First-principles data

Compound & Space group & Functional & E_form [eV per atom] \\
\hline
tetragonal LiCdPSe4 & I-4 & GGA-PBEsol & -0.46 \\